Calculated properties

Compound; Symmetry; Case; Functional; Remark; Result
hydroxylated α-Al2O3(0001) with 15.3 bridging OH per nm²; -; reaction O-H* + Al(acac)3 → O-Al(acac)2* + Hacac (first ligand exchange), 1.37 nm² supercell; RPBE//r²SCAN+rVV10; "r2SCAN+rVV10 missed its lab check on barriers; a higher saddle may lie on the way; crowded by its periodic images; other bonds change too"; "activation barrier (from the adsorbed state) 1.29 eV; transition-state energy (relative to the separated reactants) 2.87 eV; reverse barrier (from the adsorbed products) 0.13 eV"
bixbyite Dy2O3; -; Sc substituting for Dy (Sc_Dy), substitutional site 8a, coordination number 6 with O ligands, mean bond length at the site 2.28 Å; DD-RSH-CAM; a further charge may be stable; only stable charge 0.00 e
(101)-oriented alpha-cristobalite SiO2 with 4.9 Q3 Si-OH surface sites per nm²; -; gain peak (mostly the O-H stretch of OH bonded to Hf and Zn) in the infrared difference spectrum (after less before, reacting groups only, field normal to the surface, 20 cm-1 line width) of the step Hf-O-H* + ZnEt2 → Hf-O-ZnEt* + C2H6 (earlier: HfCl4 binds at O-H and loses Cl as HCl, then H2O replaces the grafted group's Cl with OH, releasing HCl (three times)), cell area 1.6 nm²; r²SCAN+rVV10; "not checked against measurements; the product may have lower forms"; infrared intensity gained (per cell, as that of one line of the same height) 27 km/mol
bare surface of amorphous InGaZnO4; -; "band of the rock of CH3 bonded to Al (the higher in wavenumber of 2 such; one mode per cell) at the reacting site after the step AlMe2* → AlMe* + Me* (earlier: AlMe3 monomer dissociates at its bond to Me), cell area 1.2 nm²"; r²SCAN+rVV10; "one small patch, and a learned potential made the glass; the product may have lower forms"; share of the named motion in the band 65 %
*CH3C(CH)O → *CH3CCH + *O over Ir(100); -; -; r²SCAN+rVV10//rev-vdW-DF2; the same calculation in rev-vdW-DF2 missed its lab check; activation barrier from the adsorbed reactant 1.01 eV
amorphous Ga-Zn oxide (Ga:Zn = 2:1); -; "O atom (bonded to 2 Ga and 1 Zn; 3.45 Å from the defect) at interstitial H (charge +1; as a hydroxyl; nearest metals Ga at 2.3 Å, Zn at 2.5 Å, Zn at 2.5 Å, Ga at 2.9 Å and Ga at 3.1 Å)"; r²SCAN; "not checked against measurements; a learned potential made the glass; without the cell's charged background, about 0.2 eV higher per unit of positive charge; with the core hole its sign may differ"; "initial-state O 1s binding-energy shift (relative to its element's mean in the defect-free film) 0.17 eV; initial-state O 1s binding-energy shift (relative to the same atom without the defect) 0.15 eV"
amorphous oxide of Ga and Zn in the atomic ratio 1:5; -; "O atom (bonded to 1 Ga and 3 Zn; 3.78 Å from the defect) at an O vacancy holding one H (charge -1; as H on metal; the missing O was bonded to 1 Ga and 3 Zn; nearest metals Zn at 1.6 Å, Zn at 2.2 Å, Zn at 2.2 Å, Ga at 2.3 Å and Zn at 3.3 Å)"; LAK on r²SCAN geometries; "such values missed their lab check; a learned potential made the glass; it may ionize in a larger cell; metals trap two of the electrons, and in HSE06 such forms are almost never as stable as charge +1"; quadrupole coupling C_Q of ¹⁷O 1.79 MHz
Ga2O3 (amorphous); -; "O atom (bonded to 3 Ga; 3.96 Å from the defect) at an O vacancy holding one H (charge +1; as H on metal; the missing O was bonded to 3 Ga; nearest metals Ga at 2.0 Å, Ga at 2.0 Å, Ga at 2.2 Å, Ga at 3.1 Å and Ga at 3.3 Å)"; HSE06 on r²SCAN geometries; "such values missed their lab check; a learned potential made the glass"; quadrupole coupling C_Q of ¹⁷O 6.01 MHz
wurtzite ZnO with Be on 25% of the cation sites; -; (0001) film at -2% biaxial strain, one quasi-random Zn36Be12O48 cell, uniform polarization reversal through the layered hexagonal structure; r²SCAN+rVV10; "this method missed its lab check; real films switch at far lower fields"; "intrinsic coercive field from the path's steepest slope (forward) 39.8 MV/cm; intrinsic coercive field from the path's steepest slope (backward) 42.8 MV/cm"
4H-SiC(11-20) with 0.9 HCl nm⁻² adsorbed on the initially clean surface; -; 1.07 nm² surface cell; r²SCAN+rVV10; from a provisional projection; "mean Cl-Si ICOHP (added Cl bonded to 1 Si) -7.46 eV; mean Cl-Si bond order ICOBI (added Cl bonded to 1 Si) 0.87"
polar orthorhombic (Pca21) Hf0.5Zr0.5O2 with La on 12.5% of the cation sites and compensating vacancies on 3.12% of the O sites; -; (001) film at +2% biaxial strain, one quasi-random Hf14Zr14La4O62 cell, uniform polarization reversal with oxygen crossing the cation planes, through Pbcm; GGA-PBEsol; "not checked against measurements; the polar phase is strongly distorted; includes an atom's hop to another site"; "energy of the reversed state relative to the start, with the dopants left in place 43.4 meV per formula unit; spontaneous polarization (half the charge switched along c) 78.2 μC/cm²"
CH2 on Cl-precovered Ru(0001) (5.9 Cl/nm²); -; surface cell area 1.02 nm²; RPBE//rev-vdW-DF2; the same calculation in rev-vdW-DF2 missed its lab check on clean surfaces; "formation energy (against CH4(g) and H2(g)) 1.28 eV; change in adsorption energy from the clean surface (positive if weaker) 0.34 eV"
free-standing wurtzite (P6_3mc) AlN(0001) slab with 2 cation layers; -; 2×2 surface unit cell (33 Å²) with 3 each of OH⁻ and H⁺ adsorbed on the positive and negative sides, respectively; HSE06 on r²SCAN+rVV10 geometries; "not checked against measurements; it may have no barrier to the lower form; sensitive to the arrangement of H; only metastable"; vacuum level at the polarization's positive face minus that at its negative face 2.22 eV
[Pb(HSO4)(H2O)6]⁺ cation in water; -; "pentagonal bipyramidal, singlet, ligand bound by 1 sulfuryl O, protonated at sulfuryl O; ligand, in any protonation state: sulfate"; B3LYP-D4/C-PCM with 12 explicit outer waters; -; "mean bond length from Pb to the ligand's sulfuryl O 2.879 Å; mean bond length from Pb to water 2.684 Å; number of hydrogen bonds donated to the outer waters 10; number of hydrogen bonds accepted from the outer waters 7"
film of Hf0.5Zr0.5O2 on SiO2-covered Si(001); -; "Si atom (bonded to 3 O at 1.65 to 1.66 Å and 1 Si at 2.49 Å; 1.4 Å from the defect's centre; 2.8 Å into the amorphous SiO2 from the Si/SiO2 interface at the channel's lower face) at an O vacancy (charge 0; 1.7 Å into the amorphous SiO2 from the SiO2/Hf0.5Zr0.5O2 interface nearest the channel's lower face) in a stack"; HSE06 ΔSCF; "atoms' shifts narrowly missed their lab check; one small model of the interface; the frozen core made Si's shifts 12% too large in test molecules; includes this model's interface dipole"; core-level Si 2p binding-energy shift (relative to the mean line inside the Si without the defect) 3.67 eV
SiO2 on Si0.75Ge0.25(110) biaxially strained to the Si lattice constant; -; "Si atom (bonded to 1 O at 1.87 Å and 3 Si at 2.34 to 2.38 Å; 2.5 Å from the defect's centre; 0.8 Å into the Si0.75Ge0.25 from the interface) at interstitial H (charge +1; 1.2 Å into the amorphous SiO2 from the interface) in a stack"; PBEsol ΔSCF on HSE06 geometries; "atoms' shifts narrowly missed their lab check; one small model of the interface; the frozen core made Si's shifts 12% too large in test molecules"; "core-level Si 2p binding-energy shift (relative to the mean line inside the Si0.75Ge0.25 without the defect) 1.35 eV; initial-state part of the Si 2p shift (relative to the mean line inside the Si0.75Ge0.25 without the defect) 1.24 eV; final-state (screening) part of the Si 2p shift (relative to the mean line inside the Si0.75Ge0.25 without the defect) 0.11 eV"
Co-for-Ni substitution at the (101) twin interface in MnP-type NiSi; -; one impurity atom per 1.01 nm²; GGA-PBEsol; not checked against measurements; segregation energy from a substitutional site in bulk NiSi (negative if bound) (most stable site) 0.08 eV
the second intermediate in the aqueous cleavage of the Si-C bond of SiF3-CH2OH (a cluster model of a low-k film, as made or after a plasma) by F⁻; -; "3 further explicit waters, etchant at 1 mol/L, associative path; at this point: adduct"; ωB97M-V/SMD//B3LYP-D4; -; "Si-C Wiberg bond order (bond to the leaving group) 0.69; intrinsic atomic orbital charge on the central Si 1.89 e; intrinsic atomic orbital charge on the leaving C -0.48 e; Si-O Wiberg bond order (new bond) 0.33"
Lu–Hg pair (neutral atoms, isolated); -; lowest electronic state found, classical scattering, repulsive part of the potential, vs. center-of-mass energy; scalar-relativistic Hartree-Fock; not checked against measurements; "momentum-transfer cross section (at 100 eV) 5.66 Å²; momentum-transfer cross section (at 300 eV) 3.68 Å²; momentum-transfer cross section (at 1000 eV) 2.19 Å²; momentum-transfer cross section (at 3000 eV) 1.29 Å²"
the intermediate in the aqueous cleavage of the Si-H bond of Si(SiH3)3-H (a cluster model of silicon) by HF2⁻; -; "6 further explicit waters, etchant at 1 mol/L, associative path; at this point: adduct"; ωB97M-V/SMD//B3LYP-D4; -; "Si-H Wiberg bond order (bond to the leaving group) 0.89; intrinsic atomic orbital charge on the central Si 0.35 e; intrinsic atomic orbital charge on the leaving H -0.16 e; Si-F Wiberg bond order (new bond) 0.26"
MoSi2; -; step along [1-10] on the (110) surface, C11b structure, unreconstructed, one layer high, from the vicinal (3 3 -2) surface with terraces 11.7 Å wide, lowest-energy edge termination in PBEsol at midway chemical potentials, whose least coordinated atom is Si with 5 neighbours, with 1 more Si atom per period than the crystal and its terraces would have; GGA-PBEsol; the same calculation in r2SCAN+rVV10 missed its lab check; "step formation energy per period (chemical potentials midway between the pure elements' limits) 160 meV; step formation energy per length (chemical potentials midway between the pure elements' limits) 35.4 meV/Å; step formation energy per period (Mo-rich, at pure Mo's chemical potential) 612 meV; step formation energy per period (Si-rich, at pure Si's chemical potential) -293 meV"
CNH2* → NH2* + C* on Al-terminated NiAl(100); -; -; harmonic transition-state theory on rev-vdW-DF2; this method missed its lab check on barriers; "log10 of the forward rate constant in s⁻¹ (200 °C) 8.9; log10 of the forward rate constant in s⁻¹ (300 °C) 9.7; log10 of the forward rate constant in s⁻¹ (400 °C) 10.3; log10 of the backward rate constant in s⁻¹ (300 °C, per site at unit coverages) -8.8"
ordered GeSe0.75S0.25; P-1, triclinic; Mo substituting for Ge (Mo_Ge), ordered alloy, 2i site coordinated by 1 S and 2 Se, mean distance 2.53 Å; HSE; a charge may not be stable; lowest stable charge -2 e
additional Ir atom in carbon-doped oxide (SiCOH) with one methyl per Si atom; -; defect charge +2, E_F at mid-gap, mean over cells (lowest-energy site in each); DD-PBE0 on r²SCAN geometries; "not checked against measurements; the glass is a bond-switching model; this method may prefer other sites"; solution energy (against a free Ir atom) 0.83 eV